First-principles data

Task: estimate the WC result for vanadium dioxide(R).
Answer: magnetic moment 0.3 μB/atom

In experiments on V2O3 (R-3c), the ordered moment is 1.2 μB (for V).
Q: What does rev-vdW-DF2+U give for corundum V2O3 [R-3c]?
A: The largest spin moment on one atom is 1.939 μB.

Q: What does LDA give for HfZrNi2Sn2 [R3m]?
A: The volume is 18 Å³/atom.

Task: estimate the PBE result for CsK3Pt2C4 [P3m1] (remark: doubtful).
Answer: mean electronic relative permittivity 6.863

Q: What does PBEsol give for the (110) surface of Fe2CoNi [P4/mmm] (6.1 Å film)?
A: The work function is 4.9 eV.

Q: What does HSE06@PBE give for a sheet of In2TeSe [R3m] (2 layers)?
A: The computed smallest direct gap is 1.427 eV.

Task: estimate the PBEsol result for alpha-gallium oxide(0001) (9.0 Å film).
Answer: surface energy 1.1 J/m2

Q: What does PBEsol give for alpha-tantalum hemicarbide(10-10) (16.1 Å film)?
A: The density of states within about 0.2 eV of the Fermi level is 0.585 states/eV per atom.

Q: What does LDA give for fluorite-type nickel disilicide(111) (6.2 Å film) (remark: doubtful: it includes the strain energy of another functional's geometry)?
A: The surface energy is 1.4 J/m2.

Task: estimate the LDA result for Ge7Si5 [P1].
Answer: computed widest gap near the Fermi level 0.553 eV and computed gap between filled and empty levels 0.553 eV

Q: What does WC give for In_{Si} (next to 1 Hf, 2 Si, 4 Ti and 2 Zr) in HfZrTi2Si4 [P-1] (1 in 16)?
A: The density of states within about 0.4 eV of the Fermi level is 0.399 states/eV per atom.

Q: What does MACE-MPA-0 (machine-learned potential) give for V_{Ti}[0] in HfZr2TiN2 [Amm2] (24-atom cell, from the pure elements)?
A: The formation energy is 3.1 eV.

Task: estimate the r2SCAN result for Al_{Si} in WGeSi [I4mm] (1 in 9).
Answer: density of states within about 0.4 eV of the Fermi level 0.190 states/eV per atom

Q: What does PBE give for the (100) surface of BiCuSeO [P4/nmm] (4.0 Å film)?
A: The surface energy is 0.3 J/m2.

Task: estimate the HSE06 result for Mo3TlTe3 [P6_3/m].
Answer: computed band gap 0.0 eV

Task: estimate the LDA result for V_{Ni}[0] in Co2NiSi6 [P-3m1] (36-atom cell).
Answer: mean outward shift of the defect site's first shell of neighbours -0.069 Å and largest shift of a host atom 0.086 Å

Task: estimate the LDA result for CdSnTe3 [R3m].
Answer: density of states within about 0.2 eV of the Fermi level 0.558 states/eV per atom

Task: estimate the r²SCAN+D3(BJ) result for Pb_{Sb} (3-fold site) in Sb2S3 (antimony trisulfide) [C2/m] (1 in 12).
Answer: lattice constant a 14.69 Å, lattice constant b 3.812 Å, lattice constant c 8.988 Å, mean distance from the doped site to its 3 nearest neighbours 2.751 Å and change in volume per atom -0.990 %

Q: What does PBEsol give for monoclinic aluminum niobate(100) (5.8 Å film)?
A: The electron affinity is 3.9 eV.

Task: estimate the r2SCAN result for a neutral B interstitial in Ni2TlS2 [I4/mmm] (25-atom cell, from the pure elements) (remark: doubtful: it includes the strain energy of another functional's geometry).
Answer: formation energy 0.8 eV

Q: What does GFN1-xTB (tight binding) give for AgCuCl2 [P3m1]?
A: The computed band gap is 1.7 eV.

Q: What does PBEsol give for the (110) surface of TiNbSi4 [F222] (4.1 Å film)?
A: The work function is 4.2 eV.

Q: What does PBEsol give for Zn6As3BrCl2(10-10) [P31m] (6.2 Å film)?
A: The mean distance to the nearest neighbour is 2.361 Å, the distance between the film's outermost nuclei is 4.710 Å and the shortest distance between two atoms is 2.304 Å.

Task: estimate the PBE+D3(BJ) result for a sheet of HfSeS [P3m1] (4 layers) (remark: doubtful).
Answer: ionization potential 5.6 eV